DFT results

At the r2SCAN meta-GGA level, a film of Zr on InAlAs2(110) shows an areal energy density of the interface of -1.25 J/m^2.

At the r2SCAN with HSE06 band edges level, Ti on Zn's site in ilmenite-type ZnTiO3 (R-3) (in the growth that favours it most) (remark: further charges may be stable) shows an E_f(q = +1, E_F = E_VBM) of -2.68 eV.

According to r2SCAN meta-GGA, sodium zinc phosphate (NaZnPO4) (P21/c, monoclinic) (at T = 300 K) has a percent 4-phonon contribution to τ⁻¹ of heat-carrying phonons of 11 and a percentage of lattice thermal conductivity from wave-like tunnelling of 14.

At the r2SCAN with HSE06 band edges level, Zn on Mg's site in rutile MgF2 (P42/mnm) (in the growth that favours it most) shows an E_f(q = 0, E_F = E_VBM) of 0.02 eV.

According to r2SCAN + spin-orbit coupling, Mn2RhTe6 (P-31m, trigonal) has a MAE/V of 1.37 MJ/m³ and a magnetocrystalline anisotropy energy of 0.99 meV per magnetic atom.

According to rev-vdW-DF2, MgCu2 Laves phase has a c33 of 131 GPa, a c44 of 45.1 GPa and a c66 of 45.1 GPa. In the lab, it shows a C44 of 42.3 GPa.

At the r2SCAN+rVV10 level, HgCd3S4 (Pmn21) shows a root-mean-square displacement of Hg along one axis at 298 K of 0.171 Å, a root-mean-square displacement of Cd along one axis at 298 K of 0.142 Å and a root-mean-square displacement of S along one axis at 298 K of 0.127 Å.

At the r2SCAN+rVV10 level, Cs3OsN3 (P63/m, hexagonal) shows an Os quadrupolar coupling constant C_Q (absolute value) of 1325 MHz and a highest NQR transition frequency for Os of 663 MHz.

At the r2SCAN meta-GGA level, Nb2FePd9 (P4/mmm) shows a mean net atomic charge of Nb from Bader analysis of 1.50 e, a mean net atomic charge of Fe from Bader analysis of 0.74 e and a mean net atomic charge of Pd from Bader analysis of -0.42 e.

At the r2SCAN + spin-orbit coupling level, ordered Na0.5Li0.5CrSe2 (Imma, orthorhombic) shows a MAE/V of 0.0034 MJ/m³ and a magnetocrystalline anisotropy energy of 0.0016 meV per magnetic atom.

At the r2SCAN meta-GGA level, interstitial Cl in amorphous La2Hf2O7 (mean over sites, Fermi level at the valence band's top, against Cl2 molecules) (remark: the same calculation in HSE06 failed its lab check; a learned potential made the glass) shows a formation energy for q = 0 of 0.74 eV and a formation energy for q = -1 of 0.99 eV.

According to r2SCAN meta-GGA, BaAuAl (P213, cubic) has an Au quadrupolar coupling constant C_Q (absolute value) of 561 MHz and a highest NQR transition frequency for Au of 281 MHz.

At the r2SCAN + spin-orbit coupling level, Ni9GaSi2 (P4/mmm, tetragonal) shows a MAE/V of 0.045 MJ/m³ and a magnetocrystalline anisotropy energy of 0.0040 meV per magnetic atom.

At the r2SCAN+rVV10 level, Cs2LiNpCl6 (Fm-3m) shows a cohesive energy of the solid of 4.00 eV/atom and a density of 4.09 g/cc.

At the r2SCAN meta-GGA level, the 197Au Mössbauer spectrum of NiAuSn (Pnma) shows a quadrupole splitting ΔE_Q of Au of -2.91 mm/s, a principal EFG component V_zz at the Au site of -25.1 ×10²¹ V/m² and an EFG asymmetry parameter η at the Au site of 0.76.

At the r2SCAN meta-GGA level, a neutral Ca vacancy in Sr6CaZr(BO3)6 (R-3, rhombohedral) (Ca-rich limit) (remark: ends as Sr on Ca's site beside a vacancy of Sr) shows a formation enthalpy of 10.33 eV.